silanol-terminated alpha-quartz SiO2(0001) (9.7 OH nm⁻², all geminal), ordered monolayer of the aminosilane C16H34F3NSi (O-H* + R-SiMe2(NMe2) → O-SiMe2R* + HNMe2, R = 12,12,12-trifluorododecyl), 1.95 molecules per nm², 2 per cell; rev-vdW-DF2 (remark: not checked against measurements); average reaction energy per adsorbate (uncoated surface and gas as reference, negative = favourable) -1.28 eV; ΔE_rxn per unit area (vs uncoated surface + gas, negative if exothermic) -2.5 eV/nm²
copper (space group Fm-3m), O atom adsorption on the (111) surface, unreconstructed, with the B step (close-packed, with a triangular microfacet), on the vicinal (332) surface with terraces 11.7 Å wide, one O per 7.6 Å of step, with O at the step, bonded to 1 Cu of the step's edge, 1 Cu of the terrace and 2 Cu of the step's foot; GGA-PBEsol; vertical position with respect to the bulk-terminated step edge (positive upward) -0.73 angstrom; Δx from the unrelaxed step edge (+x towards the lower terrace) 1.62 angstrom; closest O-Cu contact 1.90 angstrom
CH3CHCH* → CH3CCH* + H* on Co/Si-terminated CoSi(100); optB88-vdW//rev-vdW-DF2 (remark: the same calculation in rev-vdW-DF2 missed its lab check; a much lower path may exist); activation energy (Ea) relative to the adsorbed reactant state 1.50 eV
cluster of 3 Cu atoms on the 2×1-reconstructed Si(100) surface with one H adsorbed on each dimer atom, lowest form found, unreacted with the surface; r2SCAN+rVV10 (remark: this method missed its lab check; rests on an intact structure that is metastable against reacting with the surface; the flat form isn't level); E/atom above the bulk metal 1.49 eV; Eb = (E_slab + n E_atom − E_cluster/slab)/n 2.65 eV
AlSc (space group Pm-3m), missing aluminum atom; r²SCAN; Ω_rel (supercell size: 216 sites) -3.4 Å3; distance from the vacancy to the nearest Sc atom 2.80 angstrom
SiGe (space group F-43m) doped with Al to 1.5×10²¹ cm⁻³ (6.25% substitution of Si), ordered alloy, periodic array of neutral dopants, at the undoped r2SCAN lattice, no spin-orbit coupling; HSE06 on r2SCAN geometries (remark: this method missed its lab check); hole optical effective mass 0.351 m0; ħω_p 2.40 eV
vacancy of Li at the 180° domain wall on (11-20) in R3c LiTaO3, the Y wall, charge -1, defect at (0.25, 0.25, 0.25) of the non-polar parent's rhombohedral cell, one defect per 81 Å² of wall; r2SCAN on r2SCAN+rVV10 geometries (remark: not checked against measurements; uncorrected for its images' field, which can attract the wall); Eb to the domain wall (positive if attractive) 0.063 eV; absolute domain-to-domain energy difference of the defect 0.001 eV
amorphous InGaZnO4 with 6.9 OH per nm², C atom (in C5H8InO3; bonded to H and 2 C) of the adsorbed product of the step O-In(acac)2* + H2O → O-In(OH)(acac)* + Hacac (earlier: In(acac)3 binds at O-H and loses acac as Hacac), coverage 0.86 per nm²; PBEsol ΔSCF on r2SCAN+rVV10 geometries (remark: its lab check passed, but had no case like this; one small patch, and a learned potential made the glass; the surface is metastable, as it has a lower form; the product may have lower forms); BE(C 1s) relative to E_vac of the surface prior to adsorption (single-line experimental calibration) 288.90 eV
In-Ga-O in the amorphous phase (In:Ga at. ratio 1:2), O atom (bonded to 3 Ga; 3.17 Å from the defect) at interstitial H (charge -1; as a hydroxyl; nearest metals In at 2.6 Å, In at 2.8 Å, Ga at 2.9 Å, Ga at 3.0 Å and Ga at 3.4 Å); HSE06 on r2SCAN geometries (remark: such values missed their lab check; a learned potential made the glass; metals trap two of the electrons, and in HSE06 such forms are almost never as stable as charge +1); oxygen-17 quadrupolar coupling C_Q 3.08 MHz
free-standing (001) slab of polar orthorhombic (Pca21) HfO2 with 6 cation layers, polar axis c, with 1 H2O taken up on each face and 1 × (H⁺ taken off on the positive face and H⁺ added on the negative face) per 26 Å² cell; r2SCAN+rVV10 (remark: not checked against measurements; rough, as the bare film leaves this phase); total adsorption energy E_ads of H2O per cell, referenced to the clean film (negative = exothermic) -3.199 eV
nickel monosilicide (space group Pnma), H bound to the Si vacancy, H next to 3 Ni, including the vacancy's formation, H taken from H2 gas, removed Si referred to the pure element; PBEsol on rescaled r2SCAN geometries (remark: not checked against measurements); solution energy without ZPE correction 1.72 eV; solution energy E_sol with r²SCAN ZPE 1.75 eV
bare Mo(110) slab, surface Mo atom (bonded to 10 Mo, and to Cl of the adsorbate; level with the adsorbate-free surface's top heavy atom; one of 4 alike) beside reacted HfCp2Cl2 (split into C10H9ClHf (on Mo), H (on Mo) and Cl (on Mo)), coverage 0.89 per nm²; RPBE ΔSCF on r2SCAN+rVV10 geometries (remark: its lab check passed, but had no case like this; other products may be lower); Mo 3d5/2 core-level binding energy relative to EF (calibrated against one experimental peak) 227.69 eV; binding energy offset of the molybdenum 3d5/2 photoemission peak from the substrate's own peak -0.21 eV
4H-silicon carbide, substitutional calcium on the carbon site, 4H polytype, hexagonal (h) C site, charge -1, 1 unpaired electron, Ca relaxed off the site, no free-carrier scattering, 1e20 defects/cm³, averaged over directions; r2SCAN + T-matrix and Boltzmann transport (remark: this method missed its lab check on dopants that give free carriers; the defect's scattering is probably a little low; leaves out scattering by the defect's spin or reorientation; rough, as an atom is too loosely held to be harmonic; its structure depends on the supercell's size); κph at T = 200 K 226 W m⁻¹ K⁻¹; κph at T = 400 K 111 W m⁻¹ K⁻¹; κph at T = 600 K 79.2 W m⁻¹ K⁻¹
chlorine atom replacing bismuth in a free-standing BiOCl monolayer; HSE; stable charge state at midgap Fermi level -2 e; highest accessible stable charge state q 2 e; lowest accessible stable charge state q -2 e
bare W(110), reacted N2O (split into N2 (on W) and O (on W)), coverage 0.88 per nm²; r2SCAN on r2SCAN+rVV10 geometries (remark: other products may be lower); work function Φ of the adsorbate/substrate system 4.94 eV
tantalum nitride (space group P-62m), H_{i} diffusion, at the highest saddle for diffusion along [001], H next to 1 N; r²SCAN; H Bader charge 0.32 e; V_Bader(H) 1.7 Å3
hydrogen interstitial (H_i) in amorphous Ga-Zn oxide with Ga:Zn = 1:5, charge +1, as a hydroxyl whose O is bonded to Ga at 1.89 Å, Zn at 1.96 Å, with the next O 1.86 Å from H; r²SCAN (remark: a learned potential made the glass; this method's wavenumbers just missed their lab check); harmonic O-H stretching frequency 3301 cm^-1; bond length d(O-H) 0.988 angstrom; net Bader charge of H 0.61 e
Ga DB backed by three N atoms near the interface of SiO2 with the polar faces of Al0.25Ga0.75N, 0.6 Å into the Al0.25Ga0.75N from interface 1, the metal face, (0001), of Al0.25Ga0.75N against SiO2, total charge 0, reaction: Ga• + H2O → Ga-OH + H; r2SCAN+rVV10 (remark: one path at one site in one model; the released atom ends up bonded, not free; may include a change elsewhere in the stack; the reactants have a lower arrangement; the products have a lower arrangement; not checked against measurements); ΔE_rxn 1.52 eV
the gas-phase reaction Ru(EtCp)(dmpd) + Si(OH)(NH2)3 → Ru(OSi(NH2)3)(dmpd) + EtCpH, second reactant: a molecular model of a silanol on nitride; surface modeled: silicon nitride; EtCpH: 1-ethylcyclopentadiene, dmpd: 2,4-dimethylpentadienyl; ωB97M-V//ωB97X-D3(BJ) (remark: not checked against measurements; the new group bends back onto the metal, which a surface may not allow); ΔH_rxn at 298 K 161.9 kJ/mol; ΔG_rxn (100 °C, 1 bar) 158.5 kJ/mol; ΔG_rxn (200 °C, 1 bar) 158.5 kJ/mol; ΔG_rxn (300 °C, 1 bar) 158.8 kJ/mol; ΔG_rxn (400 °C, 1 bar) 159.3 kJ/mol
Ru(0001) (clean surface), CF3COOH adsorbed, 1.01 nm² cell; transition-state theory on optB88-vdW//r2SCAN+rVV10 (remark: not checked against measurements); Arrhenius activation energy of molecular desorption at 250 °C 1.07 eV; log10 k_des (k_des in s⁻¹) for desorption of the intact molecule at 150 °C 5.5; log10 k_des (k_des in s⁻¹) for desorption of the intact molecule at 250 °C 7.9; log10 k_des (k_des in s⁻¹) for desorption of the intact molecule at 350 °C 9.6; log10 k_des (k_des in s⁻¹) for desorption of the intact molecule at 450 °C 10.7
initially clean wurtzite ZnO(10-10) surface after adsorption of 0.7 HBr molecules per nm², 1.34 nm² cell; r2SCAN+rVV10 (remark: from a provisional projection); H-O ICOHP (avg.), added H attached to 1 O -9.30 eV; mean ICOBI per H–O bond, added H with 1 O neighbours 0.79
wurtzite Al0.67Sc0.33N with Ca on 2.08% of the cation sites and O on 2.08% of the anion sites, stress-free, one quasi-random Al31Sc16CaN47O cell; GGA-PBEsol; ε⊥^S (static, E ⊥ c) 10.04; low-frequency dielectric constant for E ∥ c, clamped cell 14.39
entrance-channel complex of the gas-phase MoO2Cl2 + C6H5OH → MoO2(OC6H5)Cl + HCl reaction, singlet; second reactant: a molecular model of a phenolic hydroxyl; surface modeled: an oxidised carbon mask, or a resist; ωB97X-D3(BJ); d(Mo–Cl) for the bond broken by the reaction 2.29 angstrom; Mo-Cl Mayer bond order (bond broken by the reaction) 0.92; d(H–O) for the bond broken by the reaction 0.97 angstrom; H-O Mayer bond order (bond broken by the reaction) 0.94; Mo-O bond distance (bond that forms during the reaction) 2.50 angstrom; Mayer bond index of the Mo-O bond that the reaction creates 0.16
layered hexagonal (held flat) Ga0.75Sc0.25N with B on 16.7% of the cation sites, stress-free, one quasi-random Ga28Sc12B8N48 cell; r2SCAN+rVV10 (remark: not checked against measurements); a 3.266 angstrom; lattice constant c 4.872 angstrom
gaseous BPhCl2; PBE0-D3(BJ); μ 2.47 D; orbital energy of the HOMO -7.73 eV; theoretical ΔE_HOMO-LUMO 5.60 eV; zero-point vibrational energy 257.7 kJ/mol; standard molar entropy S°_m(298 K) 369 J/(mol K); wavenumber of the strongest IR-active mode in the harmonic approximation 1271 cm^-1
gas-phase reaction Ru(CH2CHCH2)2(cod) → Ru(CH2CHCH2)2 + cod, cod: 1,5-cyclooctadiene; a collision-limit estimate on ωB97M-V//PBE0-D3(BJ) with Lindemann falloff (remark: not checked against measurements; unsure, as CCSD(T) disagrees; a ground state's spin is unsure); common logarithm of an upper bound to k in s⁻¹ at 300 °C, N2 bath gas at 100 Pa 0.8
[Rh(OH)(H2O)5]2+ cation in aqueous media, octahedral, singlet; B3LYP-D4/C-PCM with no outer waters; d(O–H) of the most positively charged hydrogen 0.975 angstrom; ZPE 374.7 kJ/mol; CN_Rh 6
Ge(HPO4)(OH)3⁻ (aq), tetrahedral, singlet, ligand bound by 1 phosphoryl O, protonated at phosphoryl O; ligand, in any protonation state: phosphate; ωB97M-V/SMD//B3LYP-D4 with no outer waters; intrinsic atomic orbital (IAO) charge of the Ge atom 1.80 e; IAO charge on the HPO4 ligand -1.42 e; mean IAO fragment charge per hydroxido ligand -0.46 e; IAO partial charge of the most positively charged hydrogen atom 0.426 e
tetragonal ZrO2 in P42/nmc with non-compensating O vacancies at 1.56% of the O sites, clamped to the polar phase's (111) plane at +2% biaxial strain, in its own lowest orientation, Zr32O63 cell; r²SCAN (remark: the same calculation in r2SCAN+rVV10 missed its lab check; the tetragonal cell is distorted, and is tetragonal only on average; functionals disagree widely); one third of the trace of the static dielectric tensor at fixed strain 40.0; static κ normal to the film at fixed strain, fourfold axis about 55° off the film normal 30.1; smallest principal value of εr^S (static) 18.6; middle eigenvalue of the static dielectric tensor at fixed strain 36.8; highest principal static relative permittivity at constant strain 64.7
wurtzite AlN (space group P63mc), vacancy of N next to interstitial H, charge -1, spin 1/2, about C1 symmetry, nucleus: N with 4 Al at 1.87 to 1.92 Å, 4.8 Å from the atom with the most spin; DD-PBE0 on HSE06 geometries; isotropic ¹⁴N hfcc 23.1 MHz; ¹⁴N anisotropic hyperfine constant b (A∥ = a + 2b) 1.96 MHz; e²Qq/h (¹⁴N) -0.14 MHz; integrated spin magnetization in the atom's Voronoi volume 0.048 electrons
rhodium metal (space group Fm-3m), vacancy-trapped phosphorus, P next to 12 Rh, including the vacancy's formation, P taken from PH3 with release of H2; r2SCAN+rVV10 on rescaled r2SCAN geometries (remark: not checked against measurements; it has a very soft mode at the vacancy, so its vibrations are rough); solution energy E_sol with r²SCAN ZPE -0.72 eV
clean Cu2O(111) with adsorbed MoCl5, coverage 0.81 per nm², intact; rev-vdW-DF2//r2SCAN+rVV10 (remark: not checked against measurements; partly dissociated, with a bond stretched by over 18%; the gap nearly closes, so it's sensitive to the cell and method; distant slab atoms move, so it may depend on the cell's size; the surface is metastable, as it has a lower form; at best metastable, as a reacted form is lower in r2SCAN+rVV10); energy of adsorption, negative when adsorption is favorable -3.92 eV